Simulation summary

compound  space group  theory  result
Br6 In1 Sr1 Y1  P-31c, #163  r²SCAN+rVV10 shifted to the HSE06 gap  static refractive index n(0) 1.89; optical permittivity ε_opt 3.55; real refractive index (589 nm) 1.95; zero-frequency electronic birefringence Δn(0) 0.020; birefringence (λ = 589 nm) 0.020; Abbe number 18
Ge1 La1 Pt2 Si1  P4/nmm, #129  r²SCAN  intraband plasma frequency 4.59 eV; root-mean-square Fermi velocity 5.44 ×10⁵ m/s; ρλ 13.5 ×10⁻¹⁶ Ω m²; lowest free-carrier plasma energy 1.79 eV; ω_p,max 5.48 eV; electrical resistivity times electron mean free path (ρ·λ) for transport along the best axis 9.57 ×10⁻¹⁶ Ω m²
Cs3 I7 In2  I4/mmm, #139  r²SCAN+rVV10  normalized first moment of the occupied I 5p projected density of states about E_F -2.81 eV
Ir9 Rh1 V2  P4/mmm, #123  r²SCAN  real permittivity ε′ at 633 nm -13; imaginary permittivity ε″ at 633 nm 44
Cr1 Ge1 Nb1 O6  P42nm, #102  r²SCAN+U  mean combined spin moment of each Cr atom and the polarization it induces 3 μB
Ba1 Ni1 O2  Cmcm, #63  r²SCAN+U  absolute value of eQV_zz/h at the nickel nucleus 74.7 MHz; highest pure quadrupole resonance frequency of nickel 37.5 MHz; electric field gradient V_zz at O -9.06 ×10²¹ V/m²; EFG asymmetry parameter η at the O site 0.12; absolute value of eQV_zz/h at the oxygen nucleus 5.61 MHz; highest pure quadrupole resonance frequency of oxygen 1.68 MHz
Bi2 O8 Sb1 Y1  Cmmm, #65  r²SCAN  electric field gradient V_zz at Sb -5.59 ×10²¹ V/m²; EFG asymmetry parameter η at the Sb site 0.16; absolute value of eQV_zz/h at the antimony nucleus 73.4 MHz; highest pure quadrupole resonance frequency of antimony 21.9 MHz
BaP15  P-1  r²SCAN+rVV10  elastic constant C11 45.8 GPa; elastic constant C12 30.8 GPa; elastic constant C13 18.1 GPa; elastic constant C22 122 GPa; elastic constant C23 14.9 GPa; elastic constant C33 37.0 GPa
Si1 Ta1 Zr1  Pnma, #62  r²SCAN  density of states at the Fermi energy including spin-orbit interaction 0.54 per eV per atom; E_coh (SOC) 6.70 eV/atom
Al2 Fe3 W2  R3m, #160  r²SCAN  W–Fe nearest-neighbor distance 2.42 Å; Fe–Al nearest-neighbor distance 2.43 Å
Cl2 F1 Ga1  Pnna, #52  r²SCAN+rVV10  absolute value of eQV_zz/h at the chlorine nucleus 43.1 MHz; highest pure quadrupole resonance frequency of chlorine 21.5 MHz; electric field gradient V_zz at F 13.6 ×10²¹ V/m²; EFG asymmetry parameter η at the F site 0.37
Au2 Ga1 Te3  Cc, #9  r²SCAN+rVV10  shear modulus G 14.4 GPa; Young's modulus E 40.1 GPa; Poisson coefficient 0.39; volumetric mass density 7.95 g/cc; bulk modulus (K) 59.7 GPa; universal anisotropy index A^U 1.4
Ba1 Ni1 Sn2  R-3m, #166  r²SCAN  partial DOS of Ba 5d states at E_F per eV and Ba atom 0.51; partial DOS of Ni 3d states at E_F per eV and Ni atom 0.37; partial DOS of Sn 5s states at E_F per eV and Sn atom 0.015; partial DOS of Sn 5p states at E_F per eV and Sn atom 0.31
BiCrO4  P2/c  r²SCAN+U+rVV10  partial DOS of Bi 6s states at E_F per eV and Bi atom 0.009; partial DOS of Bi 6p states at E_F per eV and Bi atom 0.036; partial DOS of Cr 3d states at E_F per eV and Cr atom 0.17; partial DOS of O 2p states at E_F per eV and O atom 0.030
Ag1 Sn1 Ti1  P63/mmc, #194  r²SCAN  density of states at the Fermi energy including spin-orbit interaction 0.46 per eV per atom
Al2 Mn1 Te4  Pnma, #62  r²SCAN+rVV10  Al–Te nearest-neighbor distance 2.60 Å; Mn–Te nearest-neighbor distance 2.83 Å